{"formula": "AgCNSe", "sg": "Pnnm, orthorhombic", "case": "(010) biaxial strain, ε = -1.2%", "xc": "DFT (r2SCAN)", "hole effective mass (harmonic mean over directions) [m₀]": 0.701, "ΔE vs. the undeformed cell [meV atom⁻¹]": 0.835, "average in-plane normal stress (+ tensile, − compressive) [GPa]": -0.412}
{"formula": "ZnGaF₅", "sg": "Immm, orthorhombic", "case": "uniaxial [100] strain of -3%", "xc": "PBEsol+D3(BJ)", "remark": "doubtful", "hole effective mass (harmonic mean over directions) [m₀]": 1.775}
{"formula": "ZnGeS₃", "sg": "R-3, rhombohedral", "xc": "DFT (r2SCAN)", "hole effective mass (harmonic mean over directions) [m₀]": 0.466}
{"formula": "hexachlorobenzene (C₆Cl₆)", "xc": "HSE06+D3(BJ)", "remark": "doubtful", "hole effective mass (harmonic mean over directions) [m₀]": 2.077}